Within collision theory for hard spheres 5 Å across, the oxidative addition RhCl(CO)(g) + SiH4(g) → RhH(SiH3)Cl(CO)(g) (remark: not checked against measurements; no saddle was found, and the real rate may be far lower; one step's saddle wasn't found in DFT; needs a change of spin, so may be far slower; may be far slower at low pressure) is found to have a log₁₀ k_∞ at 100 °C (upper limit, singlet PES, k_∞ in cm³ molec⁻¹ s⁻¹) of -9.4, a log₁₀ k_∞ at 200 °C (upper limit, singlet PES, k_∞ in cm³ molec⁻¹ s⁻¹) of -9.3, a log₁₀ k_∞ at 300 °C (upper limit, singlet PES, k_∞ in cm³ molec⁻¹ s⁻¹) of -9.3 and a log₁₀ k_∞ at 400 °C (upper limit, singlet PES, k_∞ in cm³ molec⁻¹ s⁻¹) of -9.2.